Computed values

Sc-doped anatase TiO2 with 1 Sc on the Ti sublattice and 1 Li at interstitial sites per 16 f.u., most stable arrangement identified, unstressed, Pmm2 (No. 25), ideal anatase frame with a ≤ b
functional: r2SCAN+rVV10
remark: this method missed its lab check; the cell is polar, so this may be a frozen ferroelectric's response
soft-mode frequency along the a axis: 60 1/cm
soft-mode frequency (E ∥ b): 137 1/cm
ω_soft (E ∥ c): 336 1/cm
relative weight of the soft mode in the phonon part of the permittivity (E ∥ a): 0.18
soft-mode fraction of the ionic dielectric constant along b: 0.14
fraction of the c-axis ionic permittivity due to the soft mode: 0.60

aluminum arsenide (AlAs), Hf–vacancy pair moving on the Al sublattice, path: the lowest for long-range travel, charge -2
functional: DFT-HSE06
remark: not checked against measurements
lowest principal value of the elastic dipole difference, saddle point minus orientation-averaged ground state (positive = expansive): -3.5 eV
middle eigenvalue of ΔP = P_saddle − ⟨P_ground state⟩, with ⟨ ⟩ the average over orientations (positive for lattice expansion): 2.6 eV
largest eigenvalue of ΔPij = Pij(saddle) − ⟨Pij(ground state)⟩ averaged over orientations (positive for lattice expansion): 6.2 eV

Q³ α-cristobalite SiO2(101) surface (4.9 SiOH nm⁻²), band of the O-H stretch of weakly hydrogen-bonded OH bonded to Si (the lower in wavenumber of 2 such; one mode per cell) at the reacting site after the step O-H* + BCl3 → O-BCl2* + HCl, cell area 1.6 nm²
functional: r2SCAN+rVV10
remark: such values missed their lab check in r2SCAN+rVV10; the product may have lower forms; rough for a hydrogen-bonded group
Morse-estimated fundamental ν01: 3482 1/cm

alpha-beryllium oxide, B_O, charge state -3, free-carrier scattering neglected, defect concentration 1 × 10²⁰ cm⁻³, directionally averaged
functional: HSE06 (partly with r2SCAN force constants) + T-matrix and Boltzmann transport
remark: the same calculation in r2SCAN missed its lab check on dopants that give free carriers; the defect's scattering is probably a little low
κL (300 K, defect IFC perturbation only): 144 W/mK

pre-reactive complex for gas-phase ligand exchange between RuF5 and SiCl4 to form RuClF4 and SiCl3F, multiplicity = 4
functional: PW6B95-D3(BJ)//ωB97X-D3(BJ)
remark: not checked against measurements
H − H(separated reactants) at 298 K: -64.6 kJ/mol

α-Al2O3 in R-3c, C on Al's site next to Ca on Al's site, charge -3, spin 1/2, about C1 symmetry, nucleus: O with 3 Al at 1.75 to 1.83 Å, 2.4 Å from the atom with the most spin
functional: DFT-HSE06
local p-channel spin population (PAW-sphere projection): 0.046 electrons

amorphous indium zinc oxide with an atomic In:Zn ratio of 5:1, O atom (bonded to 4 In; 2.50 Å from the defect) at an O vacancy holding one H (charge -1; as H on metal; the missing O was bonded to 4 In; nearest metals In at 2.0 Å, In at 2.2 Å, In at 2.3 Å, In at 2.4 Å and Zn at 3.3 Å)
functional: LAK on r2SCAN geometries
remark: such values missed their lab check; a learned potential made the glass; it may ionize in a larger cell; metals trap two of the electrons, and in HSE06 such forms are almost never as stable as charge +1
nuclear quadrupole coupling constant C_Q of ¹⁷O: 1.78 MHz

amorphous gallium zinc oxide with an atomic Ga:Zn ratio of 2:1, O atom (bonded to 3 Ga; to 2 Ga and 2 Zn without the defect; 1.74 Å from the defect) at an O vacancy (charge +2; the missing O was bonded to 3 Ga; nearest metals Ga at 2.0 Å, Ga at 2.5 Å, Ga at 3.1 Å, Ga at 3.5 Å and Ga at 3.5 Å)
functional: HSE06 on r2SCAN geometries
remark: such values missed their lab check; a learned potential made the glass
nuclear quadrupole coupling constant C_Q of ¹⁷O: 5.36 MHz